With r2SCAN+rVV10, we obtain for GeInTe [R-3m] a bulk modulus B0 of 28 GPa.
Calculations on AsMn2Ni2Sb [F-43m] with DFT (r2SCAN) yield a bulk modulus B0 of 117 GPa.
With r2SCAN+rVV10, we obtain for GeOs2Ti [Fm-3m] a bulk modulus B0 of 286 GPa.
With r2SCAN+rVV10, we obtain for HfN2Sn [R3m] a bulk modulus B0 of 63 GPa.
With DFT (r2SCAN), we obtain for Ba3O7Ru2 [I4/mmm] a bulk modulus B0 of 135 GPa.
Calculations on B2Ru2Sm [Fddd] with DFT (r2SCAN) yield a bulk modulus B0 of 188 GPa.
Calculations on Co2FeMnSi4Y2 [P-4m2] with DFT (r2SCAN) yield a bulk modulus B0 of 138 GPa.
With DFT (r2SCAN), we obtain for Ti6Fe7Zn5 [P63/mmc] a bulk modulus B0 of 131 GPa.
With DFT (r2SCAN), we obtain for La2CoBi4 [P-4m2] a bulk modulus B0 of 57 GPa.
Calculations on Zr2Ir3Pt3 [P4mm] with DFT (r2SCAN) yield a bulk modulus B0 of 265 GPa.
With DFT (r2SCAN), we obtain for PdPtZn2 [I4/mmm] a bulk modulus B0 of 179 GPa.
Calculations on Fe2MoO6 [Pbcn] with r2SCAN+U yield a bulk modulus B0 of 199 GPa.